| Crystal | Space group | Method | Remark | Result |
|---|---|---|---|---|
| Ga2ZnSe2S2 | #1 | DFT-r2SCAN | - | energy above hull 5 meV/atom; cohesive energy 3.41 eV/atom; density 4.49 g/cm³ |
| PdNiCuSe4 | #74 | DFT-r2SCAN | - | formation energy -0.32 eV/atom |
| VCu3Te3S | #160 | DFT-r2SCAN | - | bulk over shear modulus 1.64; longitudinal sound speed 3.49 km/s; transverse sound speed 2.02 km/s; mean sound speed 2.24 km/s; Debye temperature 231 K; minimum lattice thermal conductivity 0.50 W/(m K) |
| Sr3Ni2Zn2As4 | P-3m1 | DFT-r2SCAN | metallic, and in good metals electrons carry most of the heat | bulk over shear modulus 1.77; longitudinal sound speed 4.62 km/s; transverse sound speed 2.62 km/s; mean sound speed 2.91 km/s; Debye temperature 310 K; minimum lattice thermal conductivity 0.70 W/(m K) |